compound & symmetry & system & functional & remark & result \\
\hline
hexagonal InAuZr & P6$_3$mc & tungsten on the zirconium site, 1 in every 12 substituted & EV93 & - & N(E) within ~0.4 eV of E$_F$ 0.433 states/eV per atom \\
monoclinic BiGaSr$_4$ & C2/c & germanium on the bismuth site, 1 in every 4 substituted & HISS & - & N(E) within ~0.4 eV of E$_F$ 0.502 states/eV per atom \\
orthorhombic Ag$_{14}$PdPt & Amm2 & - & DFT (r2SCAN) & - & N(E) within ~0.4 eV of E$_F$ 0.293 states/eV per atom \\
orthorhombic Ni$_6$Pt$_5$V & Immm & - & DFT (PBEsol) & - & N(E) within ~0.4 eV of E$_F$ 1.392 states/eV per atom \\
TiTaCo2 & P4/mmm & neutral Co vacancy, 32-atom cell & MGGAC & - & N(E) within ~0.4 eV of E$_F$ 0.712 states/eV per atom \\
hexagonal Sn$_2$Rh$_3$Y & P6mm & zinc on the tin site, 1 in every 12 substituted & DFT (PBEsol) & - & N(E) within ~0.4 eV of E$_F$ 0.397 states/eV per atom \\
orthorhombic CuAg$_3$Ba$_4$ & Pmm2 & - & BEEF-vdW & - & N(E) within ~0.4 eV of E$_F$ 0.776 states/eV per atom \\
tetragonal CoFe$_7$ & P4/mmm & - & DFT (PBEsol) & - & N(E) within ~0.4 eV of E$_F$ 0.864 states/eV per atom; spin polarization near the Fermi level 23.98 %; maximum local spin moment 2.402 Bohr magnetons \\
orthorhombic PtIr$_5$Sc$_6$ & Cmmm & neutral scandium-on-iridium antisite (site 1 of 3), 36-site supercell & vdW-DF2 & - & N(E) within ~0.4 eV of E$_F$ 0.541 states/eV per atom \\
Sc4As3Se & Pm-3m & neutral O interstitial, 32-atom cell & DFT (LDA) & - & N(E) within ~0.4 eV of E$_F$ 0.224 states/eV per atom \\
tetragonal ZnAgCr$_4$Se$_8$ & I-4m2 & bismuth on the selenium site (next to 1 Ag and 3 Cr), 1 in every 16 substituted & hybrid DFT (HSE06) & - & N(E) within ~0.4 eV of E$_F$ 0.098 states/eV per atom; spin polarization near the Fermi level 55.71 %; M$_{tot}$ per cell 25 Bohr magnetons; maximum local spin moment 3.300 Bohr magnetons \\
tetragonal Ta$_2$TiHfGe$_2$ & I4mm & scandium on the tantalum site, 1 in every 10 substituted & DFT (r2SCAN) & - & N(E) within ~0.4 eV of E$_F$ 0.543 states/eV per atom \\
triclinic WTaS$_3$Se & P1 & bismuth on the tantalum site (next to 6 S), 1 in every 4 substituted & DFT (LDA) & - & N(E) within ~0.4 eV of E$_F$ 0.393 states/eV per atom \\
orthorhombic PtIr$_3$Y$_2$Si$_4$ & C222 & arsenic on the silicon site (site 3 of 3), 1 in every 12 substituted & DFT (PBEsol) & - & N(E) within ~0.4 eV of E$_F$ 0.454 states/eV per atom \\
tetragonal Al$_3$Ti & I4/mmm & iron on the aluminum site (site 2 of 5), 4.17% Fe substitution & DFT (r2SCAN) & - & N(E) within ~0.4 eV of E$_F$ 0.384 states/eV per atom; spin polarization near the Fermi level 8.74 %; M$_{tot}$ per cell 1.739 Bohr magnetons; maximum local spin moment 2.681 Bohr magnetons \\
tetragonal Sn$_3$InSe$_4$ & P4/mmm & neutral selenium monovacancy (next to 4 In and 2 Sn), 32-site supercell & DFT (PBEsol) & - & N(E) within ~0.4 eV of E$_F$ 0.235 states/eV per atom \\
rhombohedral SnNb$_6$Hf$_6$Si$_3$ & R-3 & - & BEEF-vdW & - & N(E) within ~0.4 eV of E$_F$ 0.989 states/eV per atom \\
tetragonal Ga$_3$AlP$_2$As$_2$ & I4/mmm & - & vdW-DF3-opt2 & - & N(E) within ~0.4 eV of E$_F$ 0.486 states/eV per atom \\
tetragonal Ba$_8$Sb$_5$Te & I-4 & neutral antimony monovacancy (site 2 of 2), 28-site supercell & DFT (r2SCAN) & doubtful: the average over energy may be far from the value at the Fermi level itself, and can even change the other way & N(E) within ~0.4 eV of E$_F$ 0.104 states/eV per atom \\
rhombohedral Hf$_2$CN & R3m & boron on the carbon site, 1 in every 7 substituted & DFT (r2SCAN) & - & N(E) within ~0.4 eV of E$_F$ 0.311 states/eV per atom \\
Ta3NbSn8 & P422 & - & hybrid DFT (HSE06) & - & N(E) within ~0.4 eV of E$_F$ 0.439 states/eV per atom; highest Γ-point phonon frequency of the simulation cell 221.9 cm-1; mixing energy relative to TaSn$_2$ and NbSn$_2$ in the I4/mcm structure -1.451 meV per atom \\
Pd & Fm-3m & Li substituting for Pd, 1 in 27 & DFT (r2SCAN) & - & N(E) within ~0.4 eV of E$_F$ 1.555 states/eV per atom \\
tetragonal MoVO$_5$ & P4/n & bromine on the oxygen site (2-fold site), 1 in every 20 substituted & DFT (PBEsol) & doubtful & N(E) within ~0.4 eV of E$_F$ 0.319 states/eV per atom; M$_{tot}$ per cell 1.004 Bohr magnetons \\
cubic PdSr$_3$Ba & Pm-3m & potassium on the barium site, 1 in every 8 substituted & MS0 & - & N(E) within ~0.4 eV of E$_F$ 0.815 states/eV per atom \\
monoclinic V$_3$Ti$_2$ZrC$_6$ & C2/m & - & r2SCAN+rVV10 & - & N(E) within ~0.4 eV of E$_F$ 0.396 states/eV per atom \\
rhombohedral Sn$_2$Pd$_4$ScY & R-3m & indium on the tin site, 1 in every 8 substituted & DFT (r2SCAN) & - & N(E) within ~0.4 eV of E$_F$ 0.467 states/eV per atom \\
tetragonal Ag$_4$Pd$_4$Mg & I4/mmm & - & WC & - & N(E) within ~0.4 eV of E$_F$ 0.398 states/eV per atom \\
rock-salt HfC & Fm-3m & - & HSE12s & - & N(E) within ~0.4 eV of E$_F$ 0.098 states/eV per atom \\
orthorhombic BiSc$_4$Te$_2$S & Pmmm & - & DFT (r2SCAN) & - & N(E) within ~0.4 eV of E$_F$ 0.597 states/eV per atom \\
monoclinic WNbS$_2$Se$_2$ & Cm & neutral sulfur-on-selenium antisite (site 1 of 4), 24-site supercell & GFN1-xTB (tight binding) & - & N(E) within ~0.4 eV of E$_F$ 0.617 states/eV per atom \\
D011 Al$_3$Ni & - & platinum on the nickel site, 1 in every 8 substituted & BLYP & - & N(E) within ~0.4 eV of E$_F$ 0.288 states/eV per atom \\
trigonal Mo$_2$TaN$_3$ & P-31m & neutral molybdenum monovacancy (site 1 of 3), 36-site supercell & hybrid DFT (HSE06) & doubtful: the average over energy may be far from the value at the Fermi level itself, and can even change the other way & N(E) within ~0.4 eV of E$_F$ 0.272 states/eV per atom \\